Computed values

According to r2SCAN+rVV10, an O atom (bonded to Ru) of intact adsorbed RuO4 on bare Al(111) (coverage 0.91 per nm²) (remark: at best metastable, as a reacted form is lower) has an O–Ru bond length of 1.66 Å and a height relative to the topmost heavy atom of the surface before adsorption of 4.6 Å.
At the r2SCAN+rVV10 level, an O atom (bonded to Ru, and to Ti of the surface; one of 2 alike) of intact adsorbed RuO4 on chlorinated rutile TiO2(110), with 2.6 terminal Cl and 2.6 bridging Cl per nm² (coverage 0.87 per nm²) shows an O–Ru bond length of 1.71 Å, an adsorbate–surface O–Ti bond length of 2.28 Å and a height relative to the topmost heavy atom of the surface before adsorption of -0.4 Å.